First-principles data

[HSE06-D3(BJ)//r²SCAN+rVV10] NH2/NH-terminated β-Si3N4(0001) (6.0 NH2/nm², 6.0 NH/nm²), etch step (*N)2(*NH)SiH + HF(g) + H2O(g) → (*N)2SiHF···*NH2 + H2O(g) (HF adding across the Si-N back bond (to *NH), with H2O as the proton's relay), simulation cell of 1.50 nm² (remark: not checked against measurements): simultaneous adsorption energy of both reactant molecules (below zero when bound) = -1.09 eV, reaction energy ΔE_r (free reactants → free products) = 0.02 eV, reaction energy from separated reactants to adsorbed products = -0.58 eV, E_des of the gaseous product = 0.60 eV
[a collision-limit estimate on PBE0-D3(BJ)] the gas-phase reaction ScCl3(NCMe) → ScCl3 + MeCN, NCMe: acetonitrile (remark: not checked against measurements): log10 k_∞ (s⁻¹), upper bound, 200 °C = 2.7, log10 k_∞ (s⁻¹), upper bound, 300 °C = 5.2, log10 k_∞ (s⁻¹), upper bound, 400 °C = 7.0
[rev-vdW-DF2] bond scission of adsorbed CH3CH2CHC that gives CH2CH2CHC* and H* on rhodium (211): C-H bond length in the transition state (breaking bond) = 1.53 angstrom, magnitude of the imaginary vibrational wavenumber at the saddle point, slab kept rigid = 852 cm^-1, net Bader charge of the adsorbate at the transition state = -0.36 e, ΔZPE‡ (forward) = -0.14 eV
[PBEsol + Landauer transport] the Σ59 (553)[1-10] symmetric tilt grain boundary in CsCl-type NiAl (remark: the same calculation in r2SCAN missed its lab check on pure metals' clean boundaries): Sharvin-corrected specific resistance = 0.795 fΩ m², average probability of electron reflection = 45.9 %, Landauer conductance divided by cross-sectional area = 0.5780 ×10¹⁵ S/m²
[DFT (r2SCAN)] underdense amorphous InGaZnO4 of density 5.53 g/cm³, O atom (bonded to 3 Ga and 1 Zn; 2.51 Å from the defect) at an O vacancy holding one H (charge -1; as H on metal; the missing O was bonded to 1 In, 1 Ga and 2 Zn; nearest metals Zn at 1.9 Å, Ga at 1.9 Å, In at 2.3 Å, Zn at 2.4 Å and Ga at 3.5 Å) (remark: such values missed their lab check; a learned potential made the glass; it may ionize in a larger cell; metals trap two of the electrons, and in HSE06 such forms are almost never as stable as charge +1): ¹⁷O C_Q = 4.83 MHz, quadrupole asymmetry parameter η = 0.35
[LDA on r²SCAN geometries] lead monoselenide (Fm-3m, #225), slip by 1/2[110] on the (001) plane, glide plane in the 3.09 Å interlayer gap (remark: not checked against measurements): unstable stacking energy, atoms relaxed only perpendicular to the fault plane = 330 mJ/m²
[r²SCAN+rVV10] AlMeCl2 adsorbed on fluorinated α-Al2O3(0001), with 15.3 bridging F per nm², intact molecule, surface coverage 0.73 nm^-2: total Bader charge summed over the adsorbate atoms, net of nuclear charge = 0.04 e, ΔE_vac on adsorption = 0.19 eV
[DFT (r2SCAN)] 3C-carborundum, substitutional rhodium impurity at the silicon site, charge state +1: Rh–C interatomic distance (4 closest C neighbours) = 1.98 angstrom, stretching force constant between rhodium and each of its 4 nearest carbon atoms = 9.7 eV/Å²
[DLPNO-CCSD(T)/CBS//B3LYP-D4 plus ωB97M-V/SMD solvation] reaction Si(NH2)(SiH3)2(NHSiH3) + H2O → SiH3(NH2) + Si(OH)(NH2)(SiH3)2 in aqueous solution, purely implicit solvation in pure water, undissociated molecules at 1 M (remark: checked against only a few measurements): reaction free energy at 25 °C = -33.0 kJ mol⁻¹
[PBE0-D3(BJ)//ωB97X-D3(BJ)] electron-induced heterolytic cleavage TaO2Cl → TaOCl⁺ + O⁻ in the gas phase (remark: not checked against measurements): 0 K thermochemical threshold energy = 13.34 eV
[RPBE] Σ5 (210)[001] symmetric tilt grain boundary in bcc Nb (remark: not checked against measurements): work of separation = 3.04 J/m2
[harmonic transition-state theory on optB88-vdW//rev-vdW-DF2] MoO2(NH)* → MoO2N* + H* on the Mo/N-terminated β-Mo2N(001) surface (remark: the same calculation in rev-vdW-DF2 missed its lab check on barriers): log10(k_f/s⁻¹) at 200 °C = 1.0, log10(k_f/s⁻¹) at 300 °C = 3.1, log10(k_f/s⁻¹) at 400 °C = 4.7, base-10 logarithm of the per-site reverse rate constant in s⁻¹ at 300 °C and unit coverages = 2.3
[ωB97M-V//ωB97X-D3(BJ)] dissociative electron capture by gaseous CH2FCH=CH2 to yield CH2FCHCH and H⁻, parent molecule: 3-fluoropropene (remark: not checked against measurements): 0 K thermochemical threshold energy = 4.00 eV
[ωB97M-V//ωB97X-D3(BJ)] gaseous WCp(CO)(NO), name: carbonyl(cyclopentadienyl)(nitrosyl)tungsten (remark: a ground state's spin is unsure): S–T gap E_triplet − E_singlet (without ZPVE) = 0.04 eV
[RPBE//r²SCAN+rVV10] H-terminated Si(110) except at the reaction site, reaction GeH4(g) → GeH3* + H* (dissociative adsorption) at two top atoms that surface each other across a trough (bare Si and bare Si), A = 1.25 nm² per surface cell (remark: r2SCAN+rVV10 missed its lab check on barriers; a barrierless path may exist; the saddle may be that of another motion): activation barrier from the adsorbed state = 0.00 eV, energy of the transition state above the separated reactants = 0.25 eV, E_a,rev = 2.22 eV, ΔE‡_overall, largest rise from any state to a subsequent one = 0.25 eV
[transition-state theory with Eckart tunneling on PBE0-D3(BJ)//ωB97X-D3(BJ)] gas-phase reaction Hf(CH3)2Cp2 + HOSiH2OSiH2OH → Hf(OSiH2OSiH2OH)(CH3)2Cp + CpH, second reactant: a molecular model of a pair of neighbouring silanols; surface modeled: silica (remark: not checked against measurements; a proton relay through the neighboring OH wasn't searched, and can be far lower; another of the model's groups binds in the highest saddle, which may lie too low; part of the path wasn't followed, so the barrier may be higher): base-10 logarithm of the limiting high-pressure rate constant k_∞ in cm³ molecule⁻¹ s⁻¹ at 100 °C = -22.0, base-10 logarithm of the limiting high-pressure rate constant k_∞ in cm³ molecule⁻¹ s⁻¹ at 200 °C = -21.0, base-10 logarithm of the limiting high-pressure rate constant k_∞ in cm³ molecule⁻¹ s⁻¹ at 300 °C = -20.4, base-10 logarithm of the limiting high-pressure rate constant k_∞ in cm³ molecule⁻¹ s⁻¹ at 400 °C = -19.8
[PBEsol ΔSCF on r²SCAN+rVV10 geometries] α-cristobalite SiO2(101) with 4.9 Q³ silanols/nm², C atom (in a molecule with no bond to the surface; bonded to 2 H, O and C) of intact adsorbed EtOH, areal coverage of 0.61 per square nanometer (remark: its lab check passed, but had no case like this): C 1s BE (vs. E_vac of the adsorbate-free surface, one-point calibration to experiment) = 292.57 eV
[ωB97M(2)//PBE0-D3(BJ)] gas-phase reaction ZrPh4 → ZrPh3 + Ph (remark: not checked against measurements): BDE at 298 K = 353.5 kJ mol⁻¹
[CCSD(T)//PBE0-D3(BJ)] gas-phase reaction ZnH → Zn + H: BDE at 298 K = 87.1 kJ mol⁻¹
[rev-vdW-DF2] dissociation of Al(CH3)2Cl* into Al(CH3)2* and Cl* on the Al-terminated θ-CuAl2(001) surface precovered with 21.9 Cu atoms/nm², in-plane cell area 1.46 nm² (remark: this method puts whole depositions too far uphill; the surface itself rearranges; the layer rearranges into a lower form than its reference; an adsorbed state may be short-lived; it may split as it lands; the layer has a lower arrangement that the search missed; the layer is metastable): ΔE of reaction with adsorbates at infinite separation = -0.09 eV
[CCSD(T)//ωB97X-D3(BJ)] Co(CO)2⁻ + F dissociation channel of electron attachment to an isolated CoF(CO)2 molecule (remark: not checked against measurements; a ground state's spin is unsure): 0 K thermochemical threshold energy = 3.87 eV
[HSE06 on r²SCAN geometries] amorphous Ga2O3, O atom (bonded to 3 Ga; 2.91 Å from the defect) at an O vacancy holding one H (charge -1; as H on metal; the missing O was bonded to 3 Ga; nearest metals Ga at 1.7 Å, Ga at 1.8 Å, Ga at 2.5 Å, Ga at 3.0 Å and Ga at 3.7 Å) (remark: such values missed their lab check; a learned potential made the glass; metals trap two of the electrons, and in HSE06 such forms are almost never as stable as charge +1): ¹⁷O C_Q = 6.57 MHz
[PBE0-D3(BJ)] gas-phase reaction TiCpEt3 → TiCpEt2 + Et: BDE at 298 K = 196.9 kJ mol⁻¹, ΔS_rxn at 298 K and 1 bar = 185 J/(mol K)
[ωB97X-D3(BJ)] gaseous Al(NCO)3⁻, doublet, anion of: tris(isocyanato)aluminium: E_ZPE = 1.103 eV